Computed values

r2SCAN+rVV10 with HSE06 band edges run on Fm-3m Ir(100) on Fm-3m CaSe(100) (remark: this method failed a lab check: a barrier's change between two metals on one substrate) finished: Schottky barrier Φn = 0.90 eV, Schottky barrier Φp = 1.95 eV
r2SCAN with HSE06 band edges run on MgAg on O-terminated diamond(110) (remark: this method failed its lab check) finished: Schottky barrier Φn = 2.90 eV, Schottky barrier Φp = 2.40 eV
r2SCAN with HSE06 band edges run on LaPd5/c-BN(001) metal-semiconductor junction (remark: this method failed its lab check) finished: Schottky barrier Φn = 4.14 eV, Schottky barrier Φp = 1.64 eV
r2SCAN with HSE06 band edges run on ScIr2/Si(001) metal-semiconductor junction (remark: this method failed its lab check) finished: Schottky barrier Φn = 0.56 eV, Schottky barrier Φp = 0.56 eV